Simulation summary

crystal; system; functional; remark; activation energy of the vacancy hop relative to W's own (barrier difference less binding) [eV]
substitutional Au on the W site in amorphous WN; mean over sites; PBEsol on r²SCAN geometries; "not checked against measurements; a learned potential made the glass; some hops differ from the host atom's; only 1 site gave a value; sites were chosen for an easy hop of the host's atom"; -0.81
substitutional Zr on the W site in amorphous W2N; mean over sites; RPBE on r²SCAN geometries; "not checked against measurements; a learned potential made the glass; some hops end in hardly any well; some hops differ from the host atom's; sites were chosen for an easy hop of the host's atom"; -1.57
substitutional Be on the W site in amorphous WN; mean over sites; RPBE on r²SCAN geometries; "not checked against measurements; a learned potential made the glass; some hops differ from the host atom's; only 1 site gave a value; sites were chosen for an easy hop of the host's atom"; -0.98
substitutional Ru on the W site in amorphous W36Si14N50; mean over sites; r²SCAN; "not checked against measurements; a learned potential made the glass; some hops don't start from their lowest state; only 2 sites gave a value; sites were chosen for an easy hop of the host's atom"; -0.05